DFT results

* RhNiCuGa (No. 216): MACE-MPA-0 (machine-learned potential) lowest optical phonon at the zone centre (negative if imaginary) 163.8 cm⁻¹
* Ni3Al (Pmmn), (100) surface, 6.1 Å film: HSE06 hybrid DFT work function 4.82 eV
* Ti6CoNi5 (C2/m): r2SCAN meta-GGA mean distance from Co to its 11 nearest neighbours 2.665 Å, mean distance from Ni to its 11 nearest neighbours 2.652 Å
* Ta2VN3 (No. 187), O incorporated on the N sublattice (next to 6 Ta), sublattice concentration 1/12: PBEsol+DMFT largest lasting moment of a d shell in the paramagnet 0.075 μB, largest instantaneous moment of a d shell 1.692 μB
* lead tetroxide (No. 55), Tl incorporated on the Pb sublattice (site 1 of 2), dopant: Tl, 16.7%: BLYP (remark: doubtful) net spin moment of the cell 0.102 μB, largest spin moment on one atom 0.011 μB
* W3Mo4 (No. 139), neutral W-site vacancy (next to 8 Mo), 35-site supercell: r2SCAN meta-GGA density of states within about 0.4 eV of the Fermi level 0.534 states/eV per atom
* SnN2(001) (No. 205), film thickness 7.6 Å: DFT (PBEsol) ionization energy 4.16 eV
* Cd3Hg2S2Se3 (No. 160): MACE-MPA-0+D3(BJ) (machine-learned potential) bulk modulus 49 GPa
* Nb2V3Fe (No. 166): MS-B86bl density of states within about 0.4 eV of the Fermi level 0.999 states/eV per atom
* reidite (zirconium orthosilicate), C incorporated on the O sublattice, sublattice concentration 1/16: HSE06 hybrid DFT lattice constant a 4.767 Å, lattice constant c 10.52 Å, mean distance from the doped site to its nearest neighbour 1.797 Å, change in volume per atom 1.859 %
* β-tellurium(I) iodide, atomically thin sheet, 2-layer slab: DFT-LDA electron affinity 5.01 eV
* Nb3Ru4Ga (No. 166): r2SCAN+SOC density of states within about 0.4 eV of the Fermi level 0.835 states/eV per atom
* SrNiIn4(110) (No. 63), film thickness 8.6 Å: r2SCAN meta-GGA work function 3.40 eV
* MgNbCo2, (110) slab, around 11 angstroms thick, outermost magnesium swapped out for indium: DFT (PBEsol) magnetic moment 0.01 μB per atom
* AuCu3-type YSn3 (Pm-3m), (111) surface, 5.4 Å film: DFT (PBEsol) (remark: doubtful) density of states within about 0.2 eV of the Fermi level 0.706 states/eV per atom
* Pd3In (Pm-3m), Ag substituting for In, 1 in 8: r2SCAN meta-GGA density of states within about 0.4 eV of the Fermi level 0.755 states/eV per atom